Mg2Rh5B2Ge (No. 127) | optB88-vdW | density of states within about 0.4 eV of the Fermi level: 0.238 states/eV per atom
PdNi6 (No. 139) | PBEsol | density of states within about 0.4 eV of the Fermi level: 1.505 states/eV per atom | spin polarisation near the Fermi level: -63.60 % | largest spin moment on one atom: 0.689 μB
Li2In2SiS6 (No. 9), neutral missing indium atom (v_In) (site 2 of 2), calculated in a cell of 44 atoms | HSE06 | mean outward shift of the defect site's first shell of neighbours: -0.341 Å | largest shift of a host atom: 1.721 Å
CaGe2P2 (R-3m) | r2SCAN+rVV10 | volume: 20.4 Å³/atom
Pb7S2Se3Te2 (No. 2), bromine dopant on a selenium site (Br_Se) (site 1 of 2), 1/6 substitution | rev-vdW-DF2 (remark: doubtful: it includes the strain energy of another functional's geometry) | substitution energy: -0.15 eV
SbSeCl (No. 166), 2D form, number of layers: 2 | rVV10 | electron affinity: 4.81 eV
MgAu5Al (No. 123), neutral gold-on-magnesium antisite defect (Au_Mg), pure-element reservoirs, 28-atom supercell | PET-OMat-S (machine-learned potential) | defect formation energy: 1.63 eV
Ta2Ru3Al (No. 123), (101) slab, 8.8 Å thick film | HSE06 | density of states within about 0.2 eV of the Fermi level: 0.358 states/eV per atom
Y25Sb5Se18Cl2 (No. 1), intermediate defect pair | r2SCAN | density of states within about 0.4 eV of the Fermi level: 0.478 states/eV per atom
Zr4MnRh3 (No. 123) | HSE06 | density of states within about 0.2 eV of the Fermi level: 0.455 states/eV per atom
In2CuAu3Sn3 (No. 156), zinc dopant on an indium site (Zn_In) (4-fold site), 1/8 substitution | vdW-DF-C09 (remark: doubtful: it includes the strain energy of another functional's geometry) | substitution energy: 0.20 eV
RuRhAl12 (No. 38), neutral rhodium self-interstitial (Rh_i), pure-element reservoirs, 28-atom supercell | BEEF-vdW (remark: doubtful: it includes the strain energy of another functional's geometry) | defect formation energy: -0.77 eV